DFT results

BiSc3Se2Te3S, neutral vacancy on the tellurium sublattice (next to 3 Sc) in a sheet, 20-atom simulation cell, with respect to the elemental phases by DFT-PBE -> defect formation energy 2.64 eV
Hf2Zr3N5 (C2/m), neutral Hf vacancy, 30-atom cell, from the pure elements by SevenNet-0 (machine-learned potential) -> defect formation energy 2.80 eV
zinc-blende gallium phosphide, neutral interstitial gallium, supercell size: 32 atoms, chemical potential limit: Ga-rich by DFT-PBEsol -> defect formation energy 3.70 eV
HfTiGe2Te8 (Cm), neutral vacancy on the germanium sublattice (next to 3 Te and 1 Ti), 36-atom simulation cell, with respect to the elemental phases by rVV10 -> defect formation energy 1.26 eV
ruthenium (Ru) (Fm-3m), neutral single vacancy, 27-atom simulation cell, with respect to the elemental phases by EAM (force field) -> defect formation energy 1.92 eV
Al6P2AsSb3 (Pmm2), neutral vacancy on the aluminum sublattice (site 1 of 6), 24-atom simulation cell, with respect to the elemental phases by DFT (LDA) (remark: doubtful: it includes the strain energy of another functional's geometry) -> defect formation energy 4.47 eV
K3TaO8 (I-42m), neutral vacancy on the oxygen sublattice (5-fold site), 24-atom simulation cell, with respect to the elemental phases by MACE-MPA-0 (machine-learned potential) -> defect formation energy 0.06 eV
WTaN2 (P-6m2), neutral vacancy on the tungsten sublattice, 36-atom simulation cell, with respect to the elemental phases by DFT-PBE (remark: doubtful: it includes the strain energy of another functional's geometry) -> defect formation energy -2.50 eV
ordered Ge1.5Si1.5N4 (P-6), neutral antisite silicon on the germanium sublattice, 28-atom simulation cell, with respect to the elemental phases by PBEsol+D3(BJ) (remark: doubtful: it includes the strain energy of another functional's geometry) -> defect formation energy -2.66 eV
WMoSe2S2 (P-6m2), neutral antisite sulfur on the tungsten sublattice, 24-atom simulation cell, with respect to the elemental phases by r²SCAN+rVV10 (remark: doubtful: it includes the strain energy of another functional's geometry) -> defect formation energy 5.64 eV
Be2ZnCd3Te6 (P1), neutral antisite zinc on the cadmium sublattice (site 1 of 3), 36-atom simulation cell, with respect to the elemental phases by DFT-PBEsol -> defect formation energy -0.06 eV
Na2Zn2O3 (P21/c), neutral vacancy on the oxygen sublattice (3-fold site), 28-atom simulation cell, with respect to the elemental phases by MACE-MPA-0 (machine-learned potential) -> defect formation energy 4.00 eV
Zn2SnGeO6 (R3), neutral antisite tin on the zinc sublattice (site 2 of 2), 40-atom simulation cell, with respect to the elemental phases by DFT-PBEsol -> defect formation energy 2.23 eV
SnPtS2Se2 (P3m1), neutral interstitial oxygen, 24-atom simulation cell, with respect to the elemental phases by r²SCAN+D3(BJ) -> defect formation energy -0.82 eV
MgZn2As2P4 (P-42m), neutral vacancy on the zinc sublattice, 36-atom simulation cell, with respect to the elemental phases by DFT (r2SCAN) -> defect formation energy 0.50 eV
Si2CGe (R3m), neutral vacancy on the germanium sublattice, 28-atom simulation cell, with respect to the elemental phases by DFT-PBEsol -> defect formation energy -1.88 eV
In2AlAs2Sb (Imm2), neutral antisite arsenic on the antimony sublattice, 30-atom simulation cell, with respect to the elemental phases by DFT (LDA) (remark: doubtful: it includes the strain energy of another functional's geometry) -> defect formation energy -0.26 eV
Nb2CO (R-3m), neutral vacancy on the niobium sublattice, 28-atom simulation cell, with respect to the elemental phases by DFT-PBEsol -> defect formation energy 0.69 eV
orthorhombic cadmium stannate, neutral antisite cadmium on the tin sublattice, 28-atom simulation cell, with respect to the elemental phases by DFT-PBEsol -> defect formation energy 5.09 eV
ordered W0.25Mo0.75S2 (Pmm2), neutral interstitial tungsten, 24-atom simulation cell, with respect to the elemental phases by PBE+D3(BJ) -> defect formation energy 2.94 eV
In2Al3Sb5 (Cm), neutral Sb vacancy (site 3 of 5), 30-atom cell, from the pure elements by r²SCAN+D4 (remark: doubtful: it includes the strain energy of another functional's geometry) -> defect formation energy 3.93 eV
Y3TlZnP4 (P-43m), neutral vacancy on the yttrium sublattice, 36-atom simulation cell, with respect to the elemental phases by MACE-MPA-0 (machine-learned potential) -> defect formation energy 4.74 eV
Ga4C (R-3m), neutral vacancy on the carbon sublattice (4-fold site), supercell size: 30 atoms, chemical potential limit: Ga-rich by PET-MAD-S 1.6 (machine-learned potential) -> defect formation energy 1.98 eV
ordered Sn0.125Si0.375Ge0.5 (R3m), neutral vacancy on the tin sublattice, 32-atom simulation cell, with respect to the elemental phases by DFT-PBEsol -> defect formation energy 1.62 eV
ordered W0.25Mo0.75Se2 (P-6m2), neutral vacancy on the molybdenum sublattice (site 2 of 2), 36-atom simulation cell, with respect to the elemental phases by PBE+D3(BJ) -> defect formation energy 5.42 eV
Hf4Nb2C3N3 (Pm), neutral vacancy on the nitrogen sublattice (site 1 of 3), 24-atom simulation cell, with respect to the elemental phases by SevenNet-l3i5 (machine-learned potential) -> defect formation energy 2.95 eV
rhombohedral indium oxide, neutral vacancy on the indium sublattice, supercell size: 30 atoms, chemical potential limit: O-rich by PBE+D3 (remark: doubtful: it includes the strain energy of another functional's geometry) -> defect formation energy 4.83 eV
PdCu7 (Pmmm), neutral Cu-on-Pd antisite, 32-atom cell, Pd-rich by DFT (LDA) -> defect formation energy 0.20 eV
aluminum chloride (AlCl3), neutral antisite aluminum on the chlorine sublattice in a sheet, supercell size: 32 atoms, chemical potential limit: Al-rich by DFT (r2SCAN) -> defect formation energy 3.52 eV
Ti4CN3 (Pmmm), neutral antisite nitrogen on the carbon sublattice, 32-atom simulation cell, with respect to the elemental phases by DFT-PBE (remark: doubtful: it includes the strain energy of another functional's geometry) -> defect formation energy -1.78 eV
silicon (Si) (P-1), neutral interstitial lithium, 32-atom simulation cell, with respect to the elemental phases by PET-MAD-S 1.6 (machine-learned potential) -> defect formation energy -0.59 eV
Si2GeN4 (P21/m), neutral antisite silicon on the germanium sublattice, 42-atom simulation cell, with respect to the elemental phases by DFT-PBEsol -> defect formation energy -2.48 eV